First-principles data

Crystal; Space group; System; Theory; Result
WAlO4; Cmmm; +1.5% uniaxial strain along [010], other dimensions held; DFT-PBEsol; "density of states within about 0.2 eV of the Fermi level 0.228 states/eV per atom; energy relative to the unstrained cell 2.950 meV/atom; uniaxial stress, positive in tension 6.115 GPa"
HfOI2; R3m; under 1 GPa; rev-vdW-DF2; "onset of strong absorption (10 per μm) 2.556 eV; reflectance at 589 nm 28.82 %; refractive index at 589 nm 3.312; extinction coefficient at 589 nm 0.137; refractive index at 193 nm 1.976; extinction coefficient at 193 nm 1.568"